Calculated properties

According to HSE06 on r2SCAN geometries, an In atom (bonded to 5 O; 2.80 Å from the defect) at interstitial H (charge -1; as H on metal; nearest metals In at 1.9 Å, In at 2.1 Å, In at 2.8 Å, In at 2.8 Å and Zn at 2.9 Å) in low-density non-crystalline InGaZnO4 (mass density 4.75 g/cm³) (remark: such values missed their lab check, which had only other elements; a learned potential made the glass; the structure isn't a minimum in HSE06; usually not the lowest form at this charge; the sign means little, as η is near 1) has a quadrupole coupling C_Q of ¹¹⁵In of 301 MHz.